With DFT-r2SCAN, we obtain for a fluorine interstitial defect in cubic tungsten (space group Pm-3n) (in 1 bar HF + 1 bar H2, provided no compound precipitates) (remark: not checked against measurements) a log10 of the fluorine solubility (atoms per host atom) at 100 °C of -69.5, a log10 of the fluorine solubility (atoms per host atom) at 400 °C of -40.7 and a log10 of the fluorine solubility (atoms per host atom) at 800 °C of -27.2.